DFT results

Calculations on a surface Al atom (bonded to F and 3 O, and to 2 F of the adsorbate; 3.4 Å below the adsorbate-free surface's top heavy atom) beside intact adsorbed SiF4 on amorphous Al2O3 with 7.2 F per nm² (coverage 0.90 per nm²) with HSE06 ΔSCF on r²SCAN+rVV10 geometries (remark: its lab check passed, but had no case like this; one small patch, and a learned potential made the glass; the surface is metastable, as it has a lower form; its calibration, in a metal, may not carry over; at best metastable, as a reacted form is lower; a bond of the surface opens) yield an Al 2p3/2 binding energy (referenced to the vacuum level of the adsorbate-free surface, calibrated to one measured line) of 81.82 eV.